{"formula": "monoclinic PbGe3TeSe3", "sg": "Cm", "xc": "PBE", "remark": "doubtful: the cell and its end members may not have kept one structure", "ΔE_mix vs. R3m Ge4TeSe3 and R3m Pb4TeSe3 [meV/atom]": 35.86}